Relaxed structures from a DFT study of Al on Si's site next to Hf on Si's site in Si3N4 (P63/m)

They can include metastable forms, forms that only their symmetry keeps from distorting, and reference structures, such as a clean host or a free molecule. Many lattices were held, and may come from another functional. Learned potentials proposed many of the starting structures, and made any amorphous part.

A supercell with the defect (1 Al, 1 Hf, 96 N and 70 Si atoms, net moment 1 μB), relaxed in HSE06:
168
Lattice="0 -13.173 0 11.4082 -6.5865 0 -3.8027 6.5865 11.6245" pbc="T T T"
N 8.64 -15.368 0.727
N 3.937 -15.102 0.724
Si 5.56 -14.539 0.73
Si 10.03 -14.336 0.727
Al 2.329 -14.159 0.722
N 5.334 -12.848 0.734
N 1.399 -11.168 0.721
N 8.935 -11.225 0.731
Si -0.194 -10.494 0.716
Si 7.38 -10.47 0.737
N 0.007 -8.775 0.726
N 7.621 -8.764 0.729
N 4.822 -8.712 0.729
Si 1.597 -8.095 0.728
Si 9.215 -8.103 0.722
Si 6.244 -7.72 0.73
N 1.399 -6.362 0.728
N 9.024 -6.379 0.718
N 5.255 -4.673 0.728
Hf 3.41 -3.876 0.727
N 1.085 -2.35 0.724
N 10.405 -17.592 2.162
Si 7.845 -15.858 2.186
N 6.284 -15.096 2.185
N 9.981 -13.391 2.178
Si 5.193 -11.955 2.199
Si 9.764 -11.671 2.184
Si 2.219 -11.596 2.203
N 3.813 -10.928 2.183
N 6.581 -10.932 2.205
Si 4.021 -9.218 2.185
N 10.057 -8.553 2.169
N 2.427 -8.529 2.19
N 6.224 -6.795 2.198
Si 9.001 -5.435 2.17
Si 6.039 -5.077 2.195
N -0.064 -4.425 2.203
N 7.625 -4.391 2.198
Si 0.218 -2.722 2.178
N 2.358 -13.282 2.287
Si 1.275 -5.497 2.254
N 2.644 -4.504 2.431
N 3.794 -2.208 3.538
N 8.633 -15.358 3.64
Si 5.399 -14.677 3.618
Si 10.026 -14.33 3.636
N 5.217 -12.953 3.626
N 8.957 -11.216 3.642
Si -0.218 -10.502 3.619
N -0.019 -8.796 3.632
N 4.824 -8.738 3.646
Si 9.217 -8.105 3.624
Si 6.239 -7.736 3.648
N 9.027 -6.383 3.618
N 5.179 -4.614 3.647
N 1.018 -2.193 3.635
Si 2.395 -1.131 3.632
N 1.387 -11.132 3.653
Si 7.394 -10.475 3.653
N 7.623 -8.769 3.651
Si 1.574 -8.142 3.657
N 1.316 -6.441 3.698
Si 3.573 -3.944 3.723
Si 5.185 -12.016 5.088
Si 2.218 -11.649 5.081
N 3.809 -10.977 5.083
N 6.579 -10.986 5.094
Si 4.015 -9.26 5.092
N 2.425 -8.566 5.106
N -1.421 -6.796 5.083
N 6.2 -6.789 5.1
Si 1.365 -5.45 5.12
Si 8.982 -5.439 5.069
Si -1.597 -5.071 5.085
Si 6.014 -5.067 5.101
N -0.004 -4.398 5.097
N 7.604 -4.394 5.086
Si 0.214 -2.682 5.087
Si 7.811 -2.68 5.082
N -1.369 -1.977 5.079
N 6.22 -1.972 5.072
N 2.393 -0.208 5.099
N -1.023 2.163 5.057
N 2.78 -4.434 5.164
N 8.617 -15.354 6.531
N 5.214 -12.972 6.534
N 1.381 -11.202 6.529
N 8.977 -11.203 6.532
Si -0.207 -10.511 6.492
Si 7.393 -10.5 6.542
N 4.815 -8.757 6.545
N 7.602 -8.785 6.546
Si 9.196 -8.116 6.527
Si -1.39 -7.747 6.529
Si 6.222 -7.742 6.547
N 9.004 -6.394 6.51
N 1.02 -2.178 6.54
N 3.803 -2.2 6.517
Si 5.395 -1.523 6.534
Si 2.419 -1.157 6.541
N -0.006 -8.791 6.553
Si 1.587 -8.114 6.556
N 1.403 -6.393 6.572
N 5.181 -4.612 6.555
Si 3.594 -3.917 6.582
N -1.022 2.15 7.912
Si 5.181 -12.023 7.986
N 3.803 -10.98 7.983
N 6.582 -11.006 7.986
Si 4.01 -9.265 7.995
N 2.416 -8.563 8.014
N -1.415 -6.796 7.969
N 6.183 -6.793 7.995
Si 1.379 -5.431 8.011
Si -1.591 -5.062 7.982
Si 6.013 -5.069 8.002
N 0.002 -4.392 7.996
N 2.775 -4.401 8.019
N 7.604 -4.397 7.987
Si 0.213 -2.675 7.992
Si 7.818 -2.682 7.986
N -1.374 -1.978 7.978
N 6.234 -1.974 7.983
N 2.404 -0.204 7.987
Si -2.437 1.136 7.961
Si 2.214 1.519 7.981
Si 7.385 -10.5 9.433
N 4.831 -8.77 9.437
N 7.586 -8.795 9.447
Si -1.409 -7.717 9.437
Si 6.225 -7.742 9.441
N 5.157 -4.626 9.445
N -2.42 -4.547 9.411
N 1.022 -2.154 9.438
N 3.822 -2.183 9.429
Si -2.229 -1.556 9.423
Si 5.415 -1.516 9.442
Si 2.436 -1.151 9.437
N -2.487 0.146 9.383
N 5.227 0.206 9.439
N 1.376 1.971 9.434
Si -0.23 2.641 9.354
N -2.787 4.395 9.438
N -0.01 -8.795 9.536
Si 1.595 -8.092 9.468
N 1.412 -6.368 9.469
Si 3.593 -3.889 9.451
N -1.159 2.083 10.646
N -1.447 -6.695 10.782
Si -2.527 1.09 10.826
Si 5.199 -12.021 10.89
N 3.822 -10.977 10.874
N 6.602 -11.005 10.894
Si 4.043 -9.271 10.891
N 2.481 -8.511 10.899
N 6.178 -6.804 10.901
Si 1.389 -5.369 10.894
Si 5.962 -5.085 10.903
Si -1.586 -5.008 10.862
N 7.542 -4.425 10.88
N 0.009 -4.342 10.896
N 2.778 -4.346 10.895
Si 7.823 -2.722 10.895
Si 0.218 -2.631 10.898
N 6.254 -1.966 10.898
N -1.375 -1.943 10.89
N 2.423 -0.209 10.885
Si 2.237 1.509 10.886
